Computed values

Sc2HfB6 (space group P6/mmm), (10-13) face
functional: DFT (r2SCAN)
work function: 3.9 eV

ZrTi2 (space group C2/m), (11-2) face
functional: DFT (r2SCAN)
work function: 3.9 eV

Pd5GeSb (space group P4/mmm), (112) face
functional: r²SCAN+rVV10
work function: 4.9 eV

B1 gallium monoarsenide, (100) face
functional: DFT (r2SCAN)
work function: 4.8 eV
lab value: GaAs (F-43m): work function = 4.38 eV (single crystal, (100) face, p-type)